Simulation summary

hybrid DFT (HSE06) gives Li substituting for Ga ($\mathrm{Li_{Ga}}$) in wurtzite GaN (charge 0, spin 1, about Cs symmetry, nucleus: Ga with 4 N at 1.92 to 1.94 Å, 1.94 Å from the atom with the most spin, mean of 3 alike) (remark: the isotropic part lacks core polarization) an A$_{iso}$(⁶⁹Ga) of -51.8 MHz and a ⁶⁹Ga anisotropic hyperfine parameter b (A∥ = a + 2b) of 0.69 MHz.
DD-PBE0 on HSE06 geometries gives Mn substituting for Ga ($\mathrm{Mn_{Ga}}$) in InGaZnO$_4$ in P2/m, no. 10 (Ga and Zn ordered in rows, charge +1, spin 3/2, about Cs symmetry, nucleus: Ga with 4 O at 1.88 to 1.90 Å, 3.15 Å from the atom with the most spin) (remark: the isotropic part lacks core polarization) an A$_{iso}$(⁶⁹Ga) of 12.9 MHz and a ⁶⁹Ga anisotropic hyperfine parameter b (A∥ = a + 2b) of 1.12 MHz.
hybrid DFT (HSE06) gives Mg substituting for Ga ($\mathrm{Mg_{Ga}}$) in β-Ga$_2$O$_3$ in C2/m, no. 12 (charge +1, spin 1, on the Ga site with 6 O at a mean 2.00 Å, about C1 symmetry, nucleus: Ga with 4 O at 1.82 to 1.90 Å, 4.3 Å from the atom with the most spin, mean of 2 alike) (remark: the isotropic part lacks core polarization) an A$_{iso}$(⁶⁹Ga) of -21.0 MHz and a ⁶⁹Ga anisotropic hyperfine parameter b (A∥ = a + 2b) of 0.35 MHz.
PBEsol on HSE06 geometries gives H in an interstitial position ($\mathrm{H_{i}}$) in cubic GaAs (charge 0, spin 1/2, about C3v symmetry, nucleus: Ga with 4 As at 2.43 to 2.46 Å, 6.8 Å from the atom with the most spin, mean of 3 alike) (remark: this charge is never the stable one; the isotropic part lacks core polarization) an A$_{iso}$(⁶⁹Ga) of 72.4 MHz and a ⁶⁹Ga anisotropic hyperfine parameter b (A∥ = a + 2b) of 1.52 MHz.
hybrid DFT (HSE06) predicts that the N-Ga pair ($\mathrm{N_{O}}$–$\mathrm{Ga_{Si}}$) in quartz (SiO$_2$) in P3$_2$21, no. 154 (charge 0, spin 1, about C1 symmetry, nucleus: Ga with 3 O at 1.76 to 1.77 Å and 1 N at 2.00 Å, part of the defect, 2.0 Å from the atom with the most spin) (remark: the isotropic part lacks core polarization) has an A$_{iso}$(⁶⁹Ga) of -45.5 MHz and a ⁶⁹Ga anisotropic hyperfine parameter b (A∥ = a + 2b) of 1.11 MHz.